Simulation summary

- NASICON-type rubidium zirconium phosphate, Al substitutional on Zr: hybrid DFT (HSE06) (remark: further charges may be stable) acceptor ionization energy (0/-) 0.86 eV, (0/-) acceptor level below the conduction band 5.47 eV